Simulation summary

Calculations on the (001) Cr₂Si₆W surface [C222] (12.8 Å thick film) with PBEsol (remark: doubtful) yield a mean NN distance of 2.432 angstrom, a slab thickness d between the centres of the outermost atoms of 10.88 angstrom and a shortest interatomic contact of 2.347 angstrom. With PBEsol, we obtain for a (10-10) film of NiCdSn2 (about 7 Å thick (on the ordered crystal's own axes), with Ga for the outermost Sn) a mean NN distance of 2.496 angstrom, a distance between the outermost atomic planes of 4.709 angstrom and a distance from a substituted site to the nearest host atom in the film of 2.391 angstrom. Calculations on the (112̄0) indium gallium zinc oxide surface [R3m] (8.2 Å thick film) with LDA yield a mean NN distance of 1.924 angstrom, a slab thickness d between the centres of the outermost atoms of 6.750 angstrom and a shortest interatomic contact of 1.834 angstrom. Calculations on a 2D form of AlInSeTe with r²SCAN yield a mean NN distance of 2.568 angstrom, a distance between the outermost atomic planes of 5.501 angstrom, an a-axis lattice constant of 4.031 angstrom, a lattice parameter b of 21.01 angstrom, a mean In–neighbor distance (4 nearest neighbors) of 2.751 angstrom and a mean Al–neighbor distance (4 nearest neighbors) of 2.580 angstrom. Calculations on the (001) FePtSi₂ surface [P2₁] (14.1 Å thick film) with PBE (remark: doubtful) yield a mean NN distance of 2.361 angstrom, a slab thickness d between the centres of the outermost atoms of 13.07 angstrom and a shortest interatomic contact of 2.284 angstrom. Calculations on the (101̄0) CMo₃P₂ surface [R32] (9.4 Å thick film) with PBEsol yield a mean NN distance of 2.242 angstrom, a slab thickness d between the centres of the outermost atoms of 8.442 angstrom and a shortest interatomic contact of 1.983 angstrom. With PBE, we obtain for the (100) ordered Ga₀.₅Al₀.₅N surface [Pmn2₁] (7.9 Å thick film) a mean NN distance of 1.868 angstrom, a slab thickness d between the centres of the outermost atoms of 6.441 angstrom and a shortest interatomic contact of 1.796 angstrom. Calculations on the (0001) vanadium digermanide surface [P6₂22] (10.9 Å thick film) with PBEsol yield a mean NN distance of 2.532 angstrom, a slab thickness d between the centres of the outermost atoms of 9.015 angstrom and a shortest interatomic contact of 2.477 angstrom. Calculations on the (010) As₂In₃P surface [Imm2] (6.3 Å thick film) with LDA yield a mean NN distance of 2.556 angstrom, a slab thickness d between the centres of the outermost atoms of 4.720 angstrom and a shortest interatomic contact of 2.535 angstrom. Calculations on the (100) CoNbO₄ surface [C2/m] (17.3 Å thick film) with PBEsol yield a mean NN distance of 1.821 angstrom, a slab thickness d between the centres of the outermost atoms of 18.16 angstrom and a shortest interatomic contact of 1.702 angstrom. Calculations on the (0001) delta-Al₃Ni₂ surface [P3̄m1] (19.6 Å thick film) with PBE yield a mean NN distance of 2.439 angstrom, a slab thickness d between the centres of the outermost atoms of 18.05 angstrom and a shortest interatomic contact of 2.425 angstrom. Calculations on the (11-20) surface of BaSrF4 [R-3m] (8.6 Å film) with PBE yield a mean NN distance of 2.509 angstrom, a slab thickness d between the centres of the outermost atoms of 6.507 angstrom and a shortest interatomic contact of 2.430 angstrom. Calculations on a sheet of NbSnS4 [C2/m] (1 layer) with PBE+D3(BJ) yield a mean NN distance of 2.474 angstrom, a distance between the outermost atomic planes of 2.968 angstrom, an a-axis lattice constant of 3.507 angstrom and a lattice parameter b of 6.446 angstrom. Calculations on a 2D form of Br₁₂LiNaNb₂ [Pc] (2-layer-thick film) with PBE+D3(BJ) yield a mean NN distance of 2.552 angstrom, a distance between the outermost atomic planes of 19.70 angstrom and an average spacing between adjacent layers of 9.918 angstrom. With r²SCAN, we obtain for the (100) GeLi₂PbS₄ surface [I4̄2m] (6.5 Å thick film) a mean NN distance of 2.359 angstrom, a slab thickness d between the centres of the outermost atoms of 6.046 angstrom and a shortest interatomic contact of 2.186 angstrom. With PBE+D3(BJ), we obtain for a sheet of TiSn2Se6 [C2/m] (1 layer) a mean NN distance of 2.636 angstrom, a distance between the outermost atomic planes of 3.251 angstrom, an a-axis lattice constant of 3.684 angstrom and a lattice parameter b of 19.75 angstrom. With PBE, we obtain for the (110) surface of chalcopyrite AgGaSe2 [I-42d] (8.6 Å film) a mean NN distance of 2.461 angstrom, a slab thickness d between the centres of the outermost atoms of 7.506 angstrom and a shortest interatomic contact of 2.343 angstrom. Calculations on the (110) cubic zirconium(IV) carbide surface (6.6 Å thick film) with PBEsol yield a mean NN distance of 2.171 angstrom, a slab thickness d between the centres of the outermost atoms of 4.692 angstrom and a shortest interatomic contact of 2.164 angstrom. Calculations on the (112̄0) AlGaInP₃ surface [P3m1] (7.9 Å thick film) with PBEsol yield a mean NN distance of 2.365 angstrom, a slab thickness d between the centres of the outermost atoms of 6.776 angstrom and a shortest interatomic contact of 2.325 angstrom. Calculations on the (100) surface of Ru3Co [Imm2] (4.0 Å film) with PBEsol yield a mean NN distance of 2.411 angstrom, a slab thickness d between the centres of the outermost atoms of 2.451 angstrom and a shortest interatomic contact of 2.353 angstrom. With PBEsol, we obtain for the (101̄0) NiAs-type IrSn surface (13.8 Å thick film) a mean NN distance of 2.654 angstrom, a slab thickness d between the centres of the outermost atoms of 12.02 angstrom and a shortest interatomic contact of 2.613 angstrom. With LDA, we obtain for the (001) C₃Hf₂Zr surface [Immm] (19.5 Å thick film) a mean NN distance of 2.254 angstrom, a slab thickness d between the centres of the outermost atoms of 17.79 angstrom and a shortest interatomic contact of 2.153 angstrom. With PBEsol, we obtain for the (010) surface of Hf2V2CN3 [C2/m] (4.6 Å film) a mean NN distance of 2.026 angstrom, a slab thickness d between the centres of the outermost atoms of 3.211 angstrom and a shortest interatomic contact of 1.912 angstrom. With LDA, we obtain for the (112̄0) CoO₂Pd delafossite surface (7.0 Å thick film) a mean NN distance of 1.863 angstrom, a slab thickness d between the centres of the outermost atoms of 5.520 angstrom and a shortest interatomic contact of 1.808 angstrom.